Calculated properties

O₃RhSr₂ in Immm, #71, Cᵢ defect by r²SCAN (remark: may include the filling of a band) -> binding energy (BE) of one additional C atom -2.46 eV
CaCu₆O₈ in Fm3̄m, #225, Cᵢ defect by r²SCAN (remark: with the framework broken) -> binding energy (BE) of one additional C atom 0.92 eV
ordered FeGe₀.₅Si₀.₅ in P4/mmm, #123, Cᵢ defect by r²SCAN -> binding energy (BE) of one additional C atom -2.16 eV, lattice volume expansion due to a single carbon interstitial 12.9 Å^3, change in total magnetic moment of the cell on adding one C atom 3.81 Bohr magnetons
In₂Sc₃Te₆ in C2/m, #12, Cᵢ defect by r²SCAN+rVV10 -> binding energy (BE) of one additional C atom -2.80 eV, lattice volume expansion due to a single carbon interstitial -5.9 Å^3, change in total magnetic moment of the cell on adding one C atom 0.00 Bohr magnetons
AgCu₂SbTe₄ in I4̄2m, #121, Cᵢ defect by r²SCAN+rVV10 (remark: with the framework broken) -> binding energy (BE) of one additional C atom -3.63 eV
C₄HfNb₅ in C2/m, #12, Cᵢ defect by r²SCAN -> binding energy (BE) of one additional C atom 1.87 eV, lattice volume expansion due to a single carbon interstitial 2.6 Å^3, change in total magnetic moment of the cell on adding one C atom 0.00 Bohr magnetons
NTi₄Zr in C2/c, #15, Cᵢ defect by r²SCAN -> binding energy (BE) of one additional C atom 1.72 eV, lattice volume expansion due to a single carbon interstitial 4.8 Å^3, change in total magnetic moment of the cell on adding one C atom 0.00 Bohr magnetons
BiInO₄ in Cmmm, #65, Cᵢ defect by r²SCAN -> binding energy (BE) of one additional C atom 1.72 eV, lattice volume expansion due to a single carbon interstitial 24.2 Å^3, change in total magnetic moment of the cell on adding one C atom 0.00 Bohr magnetons
ordered TiGe₀.₅Si₁.₅ in C222₁, #20, Cᵢ defect by r²SCAN -> binding energy (BE) of one additional C atom -2.28 eV, lattice volume expansion due to a single carbon interstitial 10.1 Å^3, change in total magnetic moment of the cell on adding one C atom 0.00 Bohr magnetons
MgNZr₃ in Pm3̄m, #221, Cᵢ defect by r²SCAN -> binding energy (BE) of one additional C atom 1.21 eV, lattice volume expansion due to a single carbon interstitial 4.6 Å^3, change in total magnetic moment of the cell on adding one C atom 0.00 Bohr magnetons
monoclinic tridymite (O₂Si) in Cc, #9, Cᵢ defect by r²SCAN (remark: with one O atom pushed out of its site, with the framework broken) -> binding energy (BE) of one additional C atom -4.36 eV
thortveitite-type Ge₂O₇Sc₂ in C2/m, #12, Cᵢ defect by r²SCAN (remark: with the framework broken) -> binding energy (BE) of one additional C atom -4.41 eV
AsPt in P3̄m1, #164, Cᵢ defect by r²SCAN -> binding energy (BE) of one additional C atom -3.31 eV, lattice volume expansion due to a single carbon interstitial 8.5 Å^3, change in total magnetic moment of the cell on adding one C atom 0.00 Bohr magnetons
orthorhombic O₃PbZr, Cᵢ defect by r²SCAN -> binding energy (BE) of one additional C atom -4.61 eV, lattice volume expansion due to a single carbon interstitial 10.2 Å^3, change in total magnetic moment of the cell on adding one C atom 0.00 Bohr magnetons
C₃V₄ in Cmmm, #65, Cᵢ defect by r²SCAN -> binding energy (BE) of one additional C atom 0.84 eV, lattice volume expansion due to a single carbon interstitial 3.7 Å^3, change in total magnetic moment of the cell on adding one C atom 0.00 Bohr magnetons
Li5As4 in C2/m, interstitial C by r²SCAN -> binding energy (BE) of one additional C atom -2.83 eV, lattice volume expansion due to a single carbon interstitial 10.3 Å^3, change in total magnetic moment of the cell on adding one C atom 0.00 Bohr magnetons